Calculated properties

r2SCAN+rVV10 with HSE06 band edges predicts that cubic Pd(111) on top of rhombohedral MoS2(0001) (remark: this method failed a lab check: a barrier's change between two metals on one substrate) has an electron barrier of 0.800 eV and a hole barrier of 0.611 eV. Measurements on Pd on MoS2 find a Schottky barrier for electrons of 0.23 eV (3 nm thick flake, transistor transfer characteristics) and a Schottky barrier for holes of 0.95 eV (3 nm thick flake, FET transfer characteristics).
r2SCAN+rVV10 with HSE06 band edges predicts that In(101) on an AlF3(01−12) substrate has an electron barrier of 1.36 eV.
r2SCAN+rVV10 with HSE06 band edges gives Ag(001) on a Mg2SiO4(100) substrate an electron barrier of 3.43 eV.
r2SCAN+rVV10 with HSE06 band edges predicts that hexagonal Ta2AlC(0001) on top of hexagonal GaN(10-10) (remark: this method failed a lab check: a barrier's change between two metals on one substrate) has an electron barrier of 1.04 eV and a hole barrier of 2.16 eV.